Within MS-B86bl, La2ZnAgGe2 (space group P-6m2) is found to have a density of electronic states g(E) within roughly 0.2 eV on either side of the Fermi level of 0.827 states/eV per atom.

Within r2SCAN meta-GGA, Y$_3$In (space group P4/mmm, #123) is found to have a density of electronic states g(E) within roughly 0.2 eV on either side of the Fermi level of 1.081 states/eV per atom, a Fermi-surface average of v$_F$ of 2.391 10⁵ m/s, an orientationally averaged unscreened plasma frequency of 2.832 eV, a bare in-plane plasma frequency ω$_p$,ab of 3.005 eV, a Drude ħω_p (c-axis component) of 2.450 eV and an orientation-averaged ρλ product of 19.39 10⁻¹⁶ Ω m².

Within r2SCAN meta-GGA, Heusler HfNi$_2$Ga is found to have a density of electronic states g(E) within roughly 0.2 eV on either side of the Fermi level of 0.661 states/eV per atom and a Fermi-surface average of v$_F$ of 3.779 10⁵ m/s.

ordered Zr$_2$In$_{0.5}$Al$_{0.5}$ (space group P$\bar{6}$m2, #187) was studied in r2SCAN meta-GGA, where its density of electronic states g(E) within roughly 0.2 eV on either side of the Fermi level equals 0.945 states/eV per atom.

Within AM05, Pt$_6$AuAs (space group Fm$\bar{3}$m, #225) (cell parameters taken from Pt$_6$AuSb) is found to have a density of electronic states g(E) within roughly 0.2 eV on either side of the Fermi level of 1.017 states/eV per atom.

Within DFT (PBEsol), Y$_2$Ir$_2$In (space group Immm, #71) is found to have a density of electronic states g(E) within roughly 0.2 eV on either side of the Fermi level of 0.665 states/eV per atom.

Within vdW-DF3-opt1, Sc2HfIn3 (space group P4/mmm) is found to have a density of electronic states g(E) within roughly 0.2 eV on either side of the Fermi level of 0.947 states/eV per atom.

Nb$_6$RhAu (space group Pm$\bar{3}$, #200) was studied in mBEEF, where its density of electronic states g(E) within roughly 0.2 eV on either side of the Fermi level equals 0.915 states/eV per atom.